DFT results

HfZrO$_{4}$ (Pc), Al-on-Zr substitution neighboring a Sc-on-Hf substitution, polar orthorhombic phase, Hf and Zr in alternate (001) planes, charge -1, spin 1/2, about C1 symmetry, nucleus: Zr with 7 O at 2.03 to 2.31 Å, 4.72 Å from the atom with the most spin / r2SCAN on HSE06 geometries (remark: this charge is never the stable one) / e²qQ/h (⁹¹Zr): 23.5 MHz / net unpaired spin inside the atomic Voronoi polyhedron: 0.001 electrons
ZrSiO4 (I41/amd), F on O's site next to interstitial H, charge +1, spin 1/2, about C1 symmetry, nucleus: Zr with 7 O at 2.12 to 2.49 Å and 1 F at 2.35 Å, with the most spin / r2SCAN on HSE06 geometries (remark: not checked against measurements; this charge is never the stable one) / e²qQ/h (⁹¹Zr): 51.3 MHz
monoclinic ZrO2 (P21/c), N on O's site next to Sc on Zr's site, charge -1, spin 1/2, on the O site with 4 Zr at a mean 2.21 Å, about C1 symmetry, nucleus: Zr with 6 O at 2.09 to 2.25 Å and 1 N at 2.21 Å, 2.21 Å from the atom with the most spin / PBEsol on HSE06 geometries (remark: this charge is never the stable one; the sign means little, as η is near 1) / e²qQ/h (⁹¹Zr): -24.6 MHz
monoclinic HfO$_{2}$, F-on-O substitution neighboring a Zr-on-Hf substitution, charge 0, spin 1/2, on the O site with 3 Hf at a mean 2.08 Å, about C1 symmetry, nucleus: Zr with 6 O at 2.13 to 2.27 Å and 1 F at 2.22 Å, part of the defect and with the most spin / r2SCAN on HSE06 geometries (remark: not checked against measurements; the sign means little, as η is near 1) / e²qQ/h (⁹¹Zr): -35.0 MHz